Calculated properties

* K6BeMoO4F6 (space group R3m): hybrid DFT (HSE06) calculated energy gap 6.57 eV
* BaLaO(BO3) (space group P-421m): hybrid DFT (HSE06) calculated energy gap 4.12 eV
* CsLi2Cl3 (space group Immm): hybrid DFT (HSE06) calculated energy gap 6.73 eV
* cubic lithium antimonide (space group Fm-3m, cubic): hybrid DFT (HSE06) calculated energy gap 1.19 eV [experimental value: band gap 1.25 eV (β)]
* rhombohedral NiCrO3 (space group R32, rhombohedral): r2SCAN+U calculated energy gap 0.00 eV
* KBa4Sb3O (space group I4/mcm): hybrid DFT (HSE06) calculated energy gap 1.64 eV
* KMn4Ru2Te2 (space group I4/mmm): DFT (r2SCAN) calculated energy gap 0.00 eV
* tetragonal MnNiZn (space group P4mm, tetragonal): DFT (r2SCAN) calculated energy gap 0.00 eV
* BaYMgO2(BO3) (space group P4bm), start: r²SCAN: GW (G0W0@r2SCAN) calculated energy gap 6.29 eV
* hexagonal lithium fluoride (space group P63/mmc, hexagonal): hybrid DFT (HSE06) calculated energy gap 9.98 eV [experimental value: LiF (Fm-3m): band gap 14.4 eV]
* monoclinic lithium hafnate (space group C2/m, monoclinic): DFT (r2SCAN) calculated energy gap 5.16 eV
* orthorhombic MoMnP (space group Pnma, orthorhombic): DFT (r2SCAN) calculated energy gap 0.00 eV
* tetragonal BaCaAlF7 (space group P-421m, tetragonal): hybrid DFT (HSE06) calculated energy gap 7.91 eV
* cubic MnRh (space group Pm-3m, cubic): DFT (r2SCAN) calculated energy gap 0.00 eV
* PbFCl-type HoSF: hybrid DFT (HSE06) (remark: 4f levels left out) calculated energy gap 2.12 eV
* Mn2BiP (space group P63/mmc): DFT (r2SCAN) calculated energy gap 0.00 eV